First-principles data

Within r2SCAN+rVV10, the (110) surface of inverse perovskite Ba3PbO in Pm-3m is found to have a workfunction of 1.84 eV.
Within r²SCAN, the Co₂MnGe(111) surface in P4/mmm is found to have a workfunction of 4.42 eV.
the L21 Ni₂HfAl(211) surface (without spin polarization) was studied in r²SCAN, where its workfunction equals 3.87 eV.
The (112) surface of Ni3Pt4Ga in I4/mmm was studied in DFT-LDA, where its workfunction equals 5.29 eV.
the A15 Nb₃Ir(110) surface was studied in r²SCAN, where its workfunction equals 3.96 eV.
The (10-12) surface of Sc4Bi3Te in P63/mmc was studied in r2SCAN+rVV10, where its workfunction equals 3.94 eV.
Within r²SCAN, the Y₅Co₂Te₂(023) surface in Cmcm is found to have a workfunction of 3.09 eV.
Within r²SCAN, the NbMo₄Si₃(101) surface in I4/mcm is found to have a workfunction of 4.27 eV.
Within r2SCAN+rVV10, the HfGaGe(010) surface in Cmcm is found to have a workfunction of 4.19 eV.
the Y₅HfN₆(10-1) surface in C2/m was studied in r2SCAN+rVV10, where its workfunction equals 1.90 eV.
Within r²SCAN, the Sc₄SbTe₃(10-12) surface in P6₃/mmc is found to have a workfunction of 3.38 eV.
the A15 V₃Pd(110) surface was studied in r²SCAN, where its workfunction equals 4.16 eV.
the PtBiSb(100) surface in P2₁3 was studied in GGA-PBEsol, where its workfunction equals 4.40 eV.
the Hf₁₀Ga₃Sb₃(10-10) surface in P-62m was studied in r²SCAN, where its workfunction equals 4.31 eV.
Within r²SCAN, the (11-1) surface of AuRuTe4 in P2/m is found to have a workfunction of 4.98 eV.
the PbTe₂(111) surface in I4/mcm was studied in r2SCAN+rVV10, where its workfunction equals 4.92 eV.